1. monolayer H-MoTe2 on a polar monolayer of α-In2Se3, 2×2 on √3×√3 cells, rotated by 30°, the polar layer strained to fit, the polar layer's dipole towards H-MoTe2, which lies on its fourfold side: HSE06 on r2SCAN+rVV10 geometries (remark: not checked against measurements) theoretical band gap E$_{g}$ 1.21 eV
2. interstitial Na in amorphous Si$_{3}$N$_{4}$, net charge +1, mean of the cells: PBEsol on r2SCAN geometries (remark: not checked against measurements; a learned potential made the glass; the guest binds to a flaw of the glass in some cells; a lower path may be missing) effective migration barrier over 10 Å, measured from the lowest site 3.16 eV
3. monoclinic P21/c HfO$_{2}$ with 3.12% cation-site Ca doping and 1.56% of O sites vacant for charge compensation, coherent with the (001) plane of the polar phase at +3% biaxial strain, in its own most stable orientation, one SQS supercell (Hf$_{31}$CaO$_{63}$): r2SCAN+rVV10 (remark: not checked against measurements) total energy relative to the ferroelectric orthorhombic (Pca2_1) film -105.0 meV per formula unit
4. a free-standing (010) film of 6 cation layers cut from polar orthorhombic (Pca21) HfO2, polar axis c, with 1 H2O taken up on each face per 26 Å² cell: r2SCAN+rVV10 (remark: not checked against measurements) polar displacement in the middle of the film as a fraction of the bulk value, along the bulk displacement direction 108 %, size of the in-plane polar shift between the cation and anion sublattices in the middle of the film 0.309 angstrom, out-of-plane polar displacement of cations relative to anions at the film centre (magnitude) 0.000 angstrom
5. the gas-phase reaction AsMe3 + HF → AsMe2F + CH4: transition-state theory on ωB97M-V//PBE0-D3(BJ) (remark: not checked against measurements; the barrier from the reactants' complex may be much higher) log10 of the pseudo-first-order rate constant in s⁻¹ at 100 Pa of co-reactant and 200 °C -18.3, log10 of the pseudo-first-order rate constant in s⁻¹ at 100 Pa of co-reactant and 300 °C -14.5, log10 of the pseudo-first-order rate constant in s⁻¹ at 100 Pa of co-reactant and 400 °C -11.8
6. Cu substituting for one W atom at a depth of 5.1 Å in Si-terminated tetragonal WSi$_{2}$(112): RPBE on rescaled rev-vdW-DF2 geometries (remark: the same calculation in rev-vdW-DF2 missed its lab check on pure metals) E$_{sub}$ (Cu replacing W, solid Cu and W as references) 2.30 eV
7. indiffusion of atomic oxygen at the aluminum/iridium-terminated IrAl(110) surface, oxygen at 2.0 atoms per nm², moving from its lowest energy minimum at depths up to 2.15 Å to its lowest at depths of 2.15 to 4.3 Å: RPBE + harmonic transition-state theory on rescaled rev-vdW-DF2 geometries and vibrations (remark: not checked against measurements; a whole plane shifted sideways, so it may depend on the slab's size) log₁₀[k(200 °C)/s⁻¹] 4.9, log₁₀[k(300 °C)/s⁻¹] 6.4, log₁₀[k(400 °C)/s⁻¹] 7.4
8. tetragonal (P42/nmc) ZrO2 with Al on 3.12% of the cation sites, Y on 3.12% of the cation sites and compensating vacancies on 1.56% of the O sites, stress-free, one quasi-random Zr30AlYO63 cell: HSE06 on r2SCAN+rVV10 geometries (remark: not checked against measurements) energy of the highest filled state with respect to the polar Pca2_1 phase's, with the anions as the alignment reference -0.09 eV, lowest unoccupied level relative to that of the polar Pca21 phase, aligned at the anions 0.27 eV
9. β-Si3N4(0001) with 6.0 NH2 and 6.0 NH per nm², C atom (in C5MoO5; bonded to O and Mo; C-O 1.15 Å, C-Mo 2.04 Å; one of 4 alike) of the adsorbed product of the step Mo(CO)6 → Mo(CO)5* + CO, coverage 0.67 per nm²: HSE06 ΔSCF on r2SCAN+rVV10 geometries (remark: its lab check passed, but had no case like this; the product may have lower forms) C 1s XPS binding energy referred to the vacuum level of the surface before adsorption and calibrated to a single measured peak 291.22 eV
10. the reaction cyclo[CH(O)CH2CH2CHCHCH]* → chd* + O* on Ru(10-15), chd: 1,3-cyclohexadiene: RPBE//rev-vdW-DF2 (remark: not checked against measurements) energy of reaction with all species adsorbed separately -1.57 eV
11. face-centered cubic platinum, Fe at a substitutional site: PBEsol (remark: this method missed its lab check) Ω$_{rel}$ -2.6 Å^3, dE_f/dε for biaxial strain in the (111) plane, tension positive 37 meV/%, strain derivative of the defect formation energy under uniaxial tension along [100] 8 meV/%
12. the reaction Ru(PF3)2* → Ru(PF3)* + PF3* on Ru/Si-terminated CsCl-type RuSi(110): r2SCAN+rVV10//rev-vdW-DF2 (remark: the same calculation in rev-vdW-DF2 missed its lab check; an earlier saddle may be higher) forward barrier E$_{a}$,fwd, referenced to the adsorbed reactant 1.45 eV
13. amorphous mixed oxide of indium, gallium and zinc in the atomic proportions 3:1:2, O atom (bonded to 2 In and 1 Zn at 1.94 to 2.13 Å), pristine, quenched model 7: r2SCAN (remark: such values missed their lab check; a learned potential made the glass) C_Q (e²qQ/h) of ¹⁷O -2.25 MHz, η (EFG) 0.46
14. gas-phase fragmentation of the rearranged HfH$_{2}$Cl$_{2}$⁺ cation to HfH$_{2}$Cl⁺ and atomic chlorine: ωB97M-V//ωB97X-D3(BJ) (remark: not checked against measurements) fragmentation energy at 0 K 3.73 eV
15. BaPdSi3 (space group I4mm), r2SCAN structure: LAK a-axis ρ₀λ figure of merit in the constant-mean-free-path approximation 13.0 ×10⁻¹⁶ Ω m², product of bulk resistivity and electron mean free path for current along c, with constant mean free path 24.7 ×10⁻¹⁶ Ω m², resistivity scaling figure of merit ρλ (constant-λ approximation, from orientation-averaged σ) 15.4 ×10⁻¹⁶ Ω m²
16. TiN(111), with a full layer of O in the places of the next N, and H on one O in three, tetrakis(dimethylamido)hafnium adsorbed, 0.93 nm² cell: optB88-vdW//r2SCAN+rVV10 (remark: not checked against measurements; a lower, reacted state exists) energy of molecular adsorption, with negative values meaning bound -0.79 eV